Simulation summary

| Formula | Space group | Method | Distance to the next valence band [eV] |
|---|---|---|---|
| C8H8N8S2Zn | #2 | r2SCAN+rVV10 | 0.00 |
| LiAg2PS4 | #82 | r2SCAN meta-GGA | 0.58 |
| LiBaHoS3 | #63 | r2SCAN meta-GGA | 0.00 |
| C14H11NO | #2 | r2SCAN+rVV10 | 0.29 |
| GaP2O6F | #15 | r2SCAN meta-GGA | 0.04 |
| Ba3LaIrO6 | R-3c | r2SCAN meta-GGA | 0.00 |
| Sn2Sb2Te4S | #164 | r2SCAN+rVV10 | 0.61 |
| C6H16FeN2O6P2 | P-1 | r2SCAN+rVV10 | 0.16 |
| RbCu2I3 | #63 | r2SCAN+rVV10 | 0.00 |
| RbAlO2 | #227 | r2SCAN meta-GGA | 0.00 |
| CsKSiSe3 | #12 | r2SCAN+rVV10 | 0.00 |
| K4ZnAs2 | #166 | r2SCAN+rVV10 | 0.00 |
| Y3CuO6 | P-1 | r2SCAN meta-GGA | 0.11 |
| Na3Li3Sc2F12 garnet | - | r2SCAN meta-GGA | 0.00 |
| Hg3AsS4Cl | #186 | r2SCAN meta-GGA | 0.42 |
| Aurivillius Bi2NbO5F | #29 | r2SCAN meta-GGA | 0.02 |
| C14H14BrN | #2 | r2SCAN+rVV10 | 0.24 |
| Ag3TiF7 | #160 | r2SCAN meta-GGA | 0.00 |
| SrGa2Br8 | C2/m | r2SCAN+rVV10 | 0.00 |
| SnCl4·8H2O | #15 | r2SCAN+rVV10 | 0.00 |
| Ho3NTe3 | #14 | r2SCAN+rVV10 | 0.21 |
| KYCdSe3 | #63 | r2SCAN+rVV10 | 0.00 |
| Sc2Pd2BiSb | #6 | r2SCAN meta-GGA | 0.00 |
| Sr2AuSb | #225 | r2SCAN+rVV10 | 1.02 |